DFT results

According to r2SCAN, the (10-10) surface of Fe3Co4Ge2 (P-3m1) (ending in FeCoGe over FeCo2) has an outward shift δz of outer Fe atoms with respect to mid-slab of -0.12 angstrom, an outward shift δz of outer Co atoms with respect to mid-slab of -0.13 angstrom and an outward shift δz of outer Ge atoms with respect to mid-slab of -0.01 angstrom.
According to r2SCAN+rVV10, the CuIn2PSe2 (116) surface (I-4m2) (outermost layer Se, subsurface CuIn2P, from the bulk band edges) has an E_vac − E_CBM of 4.80 eV.
According to r2SCAN, an oxygen–hafnium divacancy in monoclinic hafnium(IV) oxide (remark: the host may rearrange around v_Hf–v_O(+1); the host may rearrange around v_Hf–v_O(0)) has a (0/+1) charge transition level above the VBM of 0.62 eV.
At the r2SCAN level, a (100) slab of calcium zirconium sulfide Ca2ZrS4 (Pbam) (outermost layer S, subsurface S and Ca, from the bulk band edges) shows an ionisation energy of 5.74 eV.
At the r2SCAN with HSE06 band edges level, S incorporated on the O sublattice in beta-Cs2I4O11 (site 4e at 0.4 0.03 0.61) (remark: further charges may be stable) shows a (+2/+4) charge transition level above the VBM of 1.19 eV, a (+2/+4) charge transition level below the CBM of 3.14 eV, a (0/+2) charge transition level above the VBM of 1.40 eV and a (0/+2) charge transition level below the CBM of 2.93 eV.
At the r2SCAN+rVV10 with HSE06 band edges level, N incorporated on the Se sublattice in GeSeS (P21/c) shows a (-1/0) charge transition level above the VBM of 1.08 eV and a (-1/0) charge transition level below the CBM of 1.53 eV.
According to r2SCAN with HSE06 band edges, a Ta-site vacancy in monoclinic lanthanum orthotantalate (P21/c) (in the growth that favours it most) has a defect formation energy of the +2 charge state for EF at the valence band edge of 3.35 eV, a defect formation energy of the +1 charge state for EF at the valence band edge of 5.17 eV, a defect formation energy of the 0 charge state for EF at the valence band edge of 6.20 eV, a defect formation energy of the -1 charge state for EF at the valence band edge of 7.93 eV, a defect formation energy of the -2 charge state for EF at the valence band edge of 10.15 eV and a defect formation energy of the -3 charge state for EF at the valence band edge of 12.16 eV.
According to HSE06, a pair made of the H interstitial and a Ga-site vacancy in indium gallium zinc oxide (P2/m) (an ordered alloy) (remark: the host may rearrange around v_Ga–H_i(+1); the host may rearrange around v_Ga(0); v_Ga can rearrange into a lower defect) has a pair binding energy for p-type limit, EF = Ev (> 0 is attractive) of 1.64 eV.
At the r2SCAN with HSE06 band edges level, Ti incorporated on the vanadium sublattice in RbVO(P2O7) (P21/c) shows a ZPL energy for electron capture by the 0 charge state of 1.87 eV, a Franck–Condon relaxation energy on electron trapping by the 0 charge state of 1.44 eV, a mean phonon energy ħω for electron capture at q = 0 of 65 meV, a lower bound on the Huang–Rhys factor S for electron capture in charge state 0 of 22.0 and a classical ΔEb for nonradiative electron capture at charge 0 of 0.03 eV.
At the r2SCAN+rVV10 level, the manganese aluminum telluride MnAlTe4 (P2/m) shows a geometric thickness of one layer (without vdW radii) of 3.36 angstrom, a centre-to-centre layer separation in the crystal of 6.02 angstrom and a closest atomic contact between neighboring layers of 3.68 angstrom.
According to r2SCAN+U, the Dy2Co(SO4)2(TeO3)2 (001) surface (P-1) (outermost layer Dy, subsurface O) (remark: 4f moments left out) has a sphere-integrated magnetisation of the outermost cobalt atoms of 2.53 μB.
According to r2SCAN, a small electron polaron in strontium magnesium copper arsenide Sr3Mg2Cu2As4 (P-3m1) (remark: no self-trapped carrier was found) has a self-trapping energy EST of 0.00 eV.
According to r2SCAN+U+rVV10, the (011) surface of NiSb2F12 (P-1) (ending in F over F and F) has a filled surface-state level above Ev of 0.22 eV and a mean in-plane tensile surface stress of 0.2 N/m.
At the PBE0 level, Al incorporated on the Si sublattice in β-trisilicon tetranitride (P63/m) shows a (-1/0) charge transition level above the VBM of 0.97 eV.
At the r2SCAN level, Y on Al's site in wurtzite AlN (P63mc) shows a (0/+1) charge transition level above the VBM of -0.23 eV.
At the DD-RSH-CAM level, an O-site vacancy in beta-zinc(II) oxalate (site 4e at 0.36 0.71 0.64) (remark: further charges may be stable) shows a (0/+2) charge transition level above the VBM of 3.80 eV, a (0/+2) charge transition level below the CBM of 3.98 eV, a (-1/0) charge transition level above the VBM of 5.94 eV, a (-1/0) charge transition level below the CBM of 1.84 eV, a (-2/-1) charge transition level above the VBM of 6.38 eV and a (-2/-1) charge transition level below the CBM of 1.40 eV.
At the r2SCAN level, the LaMo2SbO9 (010) surface (C2/c) (outermost layer 2 Sb, subsurface 2 O, 2 O and 6 O) shows a mean in-plane tensile surface stress of -0.1 N/m.
According to r2SCAN, the D022 VPt3 (101) surface (I4/mmm) (outermost layer half a plane of Pt, subsurface Pt and Pt) has a WF of 5.25 eV.
At the r2SCAN level, a random solid solution of Co21GaTiB6 (Fm-3m) shows a mixing enthalpy ΔH_mix of -0.6 meV atom⁻¹, an interaction parameter Ω of -0.034 eV per shared site, a spin magnetisation per atom of 0.90 μ_B/atom, a calculated density of 8.37 g/cc and an excess volume relative to Vegard's law of 0.0 %.
At the r2SCAN+rVV10 with HSE06 band edges level, Tb on Ag's site in KAgHfTe2Se (P21/m) (remark: further charges may be stable; 4f levels left out) shows a (+1/+2) charge transition level above the VBM of 0.29 eV and a (+1/+2) charge transition level below the CBM of 0.33 eV.
At the r2SCAN+rVV10 level, the (001) surface of CsOH·3H2O (P21/c) (ending in CsH over O) shows a surface formation energy of 0.31 J m-2.
At the r2SCAN+rVV10 level, a random solid solution of Cu2CdGeTe3.6Se0.4 (I-42m) shows a mean separation between nearest-neighbor copper and tellurium atoms of 2.56 angstrom, a mean separation between nearest-neighbor copper and selenium atoms of 2.42 angstrom, a mean separation between nearest-neighbor cadmium and tellurium atoms of 2.82 angstrom, a mean separation between nearest-neighbor cadmium and selenium atoms of 2.68 angstrom, a mean separation between nearest-neighbor germanium and tellurium atoms of 2.62 angstrom and a mean separation between nearest-neighbor germanium and selenium atoms of 2.45 angstrom.
According to r2SCAN with HSE06 band edges, an I-site vacancy in laurionite-type lead hydroxide iodide has a zero-phonon line for hole capture in charge state 0 of 2.81 eV, a structural relaxation energy after a defect of charge 0 captures a hole of 1.31 eV, a mean phonon energy ħω for hole capture at q = 0 of 21 meV, a ΔEb (classical, nonradiative hole capture, q = 0) of 0.43 eV, an emission peak energy for radiative hole capture in charge state 0 of 1.50 eV and a 300 K emission peak width (FWHM) for capture of a VBM hole by the 0 charge state of 0.63 eV.
At the HSE06 level, the Ca2FeO3Cl (100) surface (P4/nmm) (outermost layer Ca2FeO3Cl, subsurface Ca2FeO3Cl, from the bulk band edges) shows an ionisation energy of 5.64 eV.
According to r2SCAN, a random solid solution of Al3.778In0.222C3 (R-3m) has a mixing enthalpy ΔH_mix of 23.9 meV atom⁻¹, an interaction parameter Ω of 0.797 eV per shared site, a calculated density of 3.30 g/cc and an excess volume relative to Vegard's law of 0.1 %.
At the r2SCAN level, a (111) slab of Ru-Ga compound RuGa3 (P42/mnm) (outermost layer 2 Ga, subsurface Ru and, on the other side, outermost layer Ga, subsurface 2 Ga) shows a surface energy averaged over both terminations of 1.38 J m-2 and a mean surface stress (fxx + fyy)/2 (tension positive) of 1.3 N/m.
At the r2SCAN with HSE06 band edges level, Nb incorporated on the Zr sublattice in ordered Hf0.25Zr0.75O2 (P1) (site 1a at 0.53 1.0 0.5) shows an unpaired electron number in the q = +1 state of 0.00, an unpaired electron number in the q = 0 state of 1 and an unpaired electron number in the q = -1 state of 2.
According to HSE06, the H interstitial in yttrium scandium nitride YSc2N3 (P-3m1) has a (0/+1) charge transition level above the VBM of 0.91 eV and a (0/+1) charge transition level below the CBM of 0.00 eV.
According to r2SCAN+rVV10 with HSE06 band edges, P on Ge's site in Sr2AlGeP (P21/m) has a (0/+1) charge transition level above the VBM of 0.67 eV and a (0/+1) charge transition level below the CBM of 0.02 eV.
At the r2SCAN with HSE06 band edges level, Cl incorporated on the Se sublattice in BaB2Se6 (Cmce) (site 16g at 0.21 0.19 0.59) shows an unpaired electron number in the q = +1 state of 0.00, an unpaired electron number in the q = 0 state of 1 and an unpaired electron number in the q = -1 state of 0.00.
At the HSE06 level, a Si interstitial in β-K2SO4-type dibarium silicate shows a (+2/+4) charge transition level above the VBM of 3.25 eV, a (+2/+4) charge transition level below the CBM of 3.17 eV, a (+1/+2) charge transition level above the VBM of 3.70 eV, a (+1/+2) charge transition level below the CBM of 2.72 eV, a (0/+1) charge transition level above the VBM of 4.36 eV and a (0/+1) charge transition level below the CBM of 2.06 eV.
At the r2SCAN+rVV10 with HSE06 band edges level, Se vacancy in Er2MgSe4 (Fd-3m) (in the growth that favours it most) (remark: further charges may be stable) shows a formation energy ΔEf with the Fermi level at the center of the bandgap of 0.78 eV.